RPBE on rescaled PBEsol geometries run on MoSi₂, ledge along [1-10] on the (110)-oriented surface, C11b structure, unreconstructed, one layer high (remark: not checked against measurements; not converged with the slab's thickness or the k-mesh; fitted to a few narrow terraces) finished: inverse-square step repulsion constant A (A/w² contribution to the step energy per length at separation w) = -719 meV Å